YInAlN₃ (space group No. 164), P-3m1 order with 33% unlike pairs by PET-OMAD-S (machine-learned potential) => E_f -0.87 eV/atom
pyrite-type rhodium diselenide (space group No. 205) by PBE+D3(BJ) => E_f -0.43 eV/atom
HfTiN₂ (space group No. 164) by DFT-PBE => E_f -1.37 eV/atom
Ti4Cr2CN (space group P-3m1) by DFT-PBEsol => E_f -0.54 eV/atom
In₂GaAlP₄ (space group No. 25) by PET-MAD-S 1.6+D3(BJ) (machine-learned potential) => E_f -0.47 eV/atom
Al₃PAs₂ (space group No. 156) by DFT-PBE => E_f -0.53 eV/atom
ZrMoSi₂ (space group No. 25) by DFT (LDA) => E_f -0.41 eV/atom
Co2Pd2GeSi3 (space group Pm) by DFT-r2SCAN (remark: doubtful: it includes the strain energy of another functional's geometry) => E_f -0.41 eV/atom